Computed values

transition-state theory on ωB97M-V//r2SCAN+rVV10 run on dehydrated amorphous SiO₂ with 1.4 free OH groups per nm² and strained, exposed Si atoms, butanethiol adsorbed, 1.45 nm² periodic slab, gas held at 10 Pa (remark: not checked against measurements; one patch of a glass that a learned potential made; the slab has a lower form) finished: common logarithm of the fraction of sites occupied by the intact molecule at equilibrium at 250 °C, disregarding reactions = -3.7